Calculated properties

crystal, case, method, remark, result
homogeneous gas-phase silylation step GaF₃ + SiHCl₃ → Ga(SiCl₃)F₂ + HF, -, PW6B95-D3(BJ)//ωB97X-D3(BJ), not checked against measurements, activation enthalpy ΔH‡ at 298 K for the singlet pathway from isolated reactants 124.9 kJ mol⁻¹
the gas-phase abstraction Ti(N(CH3)2)2Cl2 + SiH3 → Ti(N(CH3)2)2Cl + SiH3Cl, -, r2SCAN-D4//ωB97X-D3(BJ), the same calculation in ωB97M-V missed its lab check on activation energies; the saddle lies below the separated products, "ΔH‡ (298 K, doublet path, vs. separated reactants) 5.9 kJ mol⁻¹"
gas-phase reaction Hf(MeCp)2(CH3)2 + cyclo[NHSiH2NHSiH2] → Hf(NHSiH2NHSiH2(cyclo[C(CH3)CHCHCHCH]))(MeCp)(CH3)2, second reactant: a molecular model of a silazane ring of two Si; surface modeled: silicon nitride, r2SCAN-D4//ωB97X-D3(BJ), not checked against measurements; a structure keeps a stray imaginary mode; a lower saddle may exist, activation enthalpy ΔH‡ at 298 K for the singlet pathway from isolated reactants 117.1 kJ mol⁻¹
protonolysis reaction Hf(CH₃O)₄(g) + HI(g) → Hf(CH₃O)₃I(g) + CH₃OH(g), -, PW6B95-D3(BJ)//ωB97X-D3(BJ), the same calculation in ωB97M-V missed its lab check on activation energies, activation enthalpy ΔH‡ at 298 K for the singlet pathway from isolated reactants -13.3 kJ mol⁻¹
protonolysis reaction W(CH₃)₅F(g) + HF(g) → W(CH₃)₄F₂(g) + CH₄(g), -, PBE0-D3(BJ)//ωB97X-D3(BJ), the same calculation in ωB97M-V missed its lab check on activation energies, activation enthalpy ΔH‡ at 298 K for the singlet pathway from isolated reactants 15.6 kJ mol⁻¹
gas-phase ligand exchange between SiH₃OCH₃ and AlH₃ to form SiH₄ and AlH₂(CH₃O), -, r2SCAN-D4//ωB97X-D3(BJ), not checked against measurements, activation enthalpy ΔH‡ at 298 K for the singlet pathway from isolated reactants -56.7 kJ mol⁻¹
homogeneous gas-phase silylation step Mo(CH₂CHCH₂)₄ + SiH₄ → Mo(CH₂CHCH₂)₃(SiH₃) + CH₃CHCH₂, -, PBE0-D3(BJ)//ωB97X-D3(BJ), "not checked against measurements; part of the path wasn't followed, so the barrier may be higher", activation enthalpy ΔH‡ at 298 K for the singlet pathway from isolated reactants 85.8 kJ mol⁻¹
gas-phase ligand exchange Ru(CH3)Cp(CO)2 + SiH3N(CH3)2 → Ru(N(CH3)2)Cp(CO)2 + SiH3CH3, -, r2SCAN-D4//ωB97X-D3(BJ), not checked against measurements, activation enthalpy ΔH‡ at 298 K for the singlet pathway from isolated reactants 228.4 kJ mol⁻¹
"Ru(CH₂CHCH₂)₂ + CH₃CH₂I → Ru(CH₂CHCH₂)₂(C₂H₅)I (gas phase, oxidative addition)", -, PW6B95-D3(BJ)//ωB97X-D3(BJ), "the same calculation in ωB97M-V missed its lab check on activation energies; part of the path wasn't followed, so the barrier may be higher; backside and radical paths weren't searched", activation enthalpy ΔH‡ at 298 K for the singlet pathway from isolated reactants -44.4 kJ mol⁻¹
gas-phase protolysis Si(CH3)3(N(CH3)2) + CH3C(O)OH → Si(CH3)3(OC(CH3)(O)) + HN(CH3)2, -, r2SCAN-D4//ωB97X-D3(BJ), the same calculation in ωB97M-V missed its lab check on activation energies, activation enthalpy ΔH‡ at 298 K for the singlet pathway from isolated reactants 5.0 kJ mol⁻¹
gas-phase oxidative addition Ir(EtCp)(CO) + SiH4 → IrH(EtCp)(SiH3)(CO), -, r2SCAN-D4//ωB97X-D3(BJ), the same calculation in ωB97M-V missed its lab check on activation energies; strong spin-orbit coupling is left out, activation enthalpy at 298 K relative to the separated reactants on the triplet surface -2.5 kJ mol⁻¹
protonolysis reaction Al(CH₃)Cl₂(g) + HCl(g) → AlCl₃(g) + CH₄(g), -, r2SCAN-D4//ωB97X-D3(BJ), the same calculation in ωB97M-V missed its lab check on activation energies, activation enthalpy ΔH‡ at 298 K for the singlet pathway from isolated reactants -6.6 kJ mol⁻¹